PBEsol run on NiCoSi (F-43m) (remark: doubtful) finished: aggregate Young's modulus Y (VRH) = 46.05 GPa, max. atomic spin moment ms = 0.973 μB, polycrystalline transverse sound velocity = 1.555 km s⁻¹, θD from elastic constants = 228.5 K
AM05 run on Ge2SeTe (P4/mmm), at 0.5 GPa finished: V/N = 23.6 A^3/atom
LDA run on Zn6CuO7 (Imm2) (remark: doubtful) finished: V/N = 11.2 A^3/atom
revPBE run on CuBi (R-3m) (remark: doubtful: it includes the strain energy of another functional's geometry) finished: heat of formation = 0.27 eV per atom
PBE run on FeCrAs2 (P-3m1), +1.5% biaxial strain parallel to (0001) finished: relative change in the (0001) interplanar spacing = -1.170 %
PBE run on Al2In3As2Sb3 (Imm2) finished: largest In–ligand distance in the first coordination shell = 2.833 Å
GW (G₀W₀@PBE) run on HfNF (F-43m) finished: theoretical lowest direct band-gap energy E_dir = 5.373 eV
MACE-MPA-0 (machine-learned potential) run on Al12W (Im-3) finished: V/N = 16.5 A^3/atom
PBE run on monoclinic tungsten trioxide (P2_1/c), +4.5% (001) biaxial strain, out-of-plane dimension fixed finished: mean distance to the closest neighbouring atom = 1.805 Å, minimum first-shell coordination distance d_min of O = 1.787 Å, largest O–ligand distance in the first coordination shell = 2.163 Å
PBE run on Si2AsP, nanosheet, both in-plane lattice constants changed by +2% finished: mean distance to the closest neighbouring atom = 2.330 Å, thickness between the outermost atoms = 4.710 Å, minimum first-shell coordination distance d_min of Si = 2.281 Å, largest Si–ligand distance in the first coordination shell = 2.453 Å
PBE run on MoTe2, sheet finished: IP = 4.87 eV
LDA run on Ti3HfO8 (Immm) finished: theoretical lowest direct band-gap energy E_dir = 2.032 eV
PBE run on Nb4Ta2C3 (C2/m), C2/m configuration, 39% heteroatomic pairs finished: DOS near EF (about ±0.2 eV) = 0.335 states/eV per atom, energy relative to the C2/m ordering with 50% unlike pairs = -0.302 meV/atom
PBEsol run on SnTi2MnO6 (R3), -1% biaxial strain parallel to (0001) finished: max. atomic spin moment ms = 4.266 μB, total energy per atom referenced to zero strain = 2.747 meV/atom, average in-plane stress (tensile positive) = -3.494 GPa
LDA run on In3Se2S (Cm) finished: theoretical energy band gap = 0.34 eV
LAK run on Sn2MgCa (P4/mmm) finished: theoretical energy band gap = 0.00 eV